First-principles data

crystal  symmetry  case  method  near-Fermi-level density of states (DOS, window half-width ≈ 0.4 eV) [states/eV per atom]  spin polarization around the Fermi energy [%]  largest single-site spin moment (m_max) [μ_B]
Pt5CrP  P4/mmm  moments aligned in the same direction  LDA (VWN)  0.754  71.07  2.942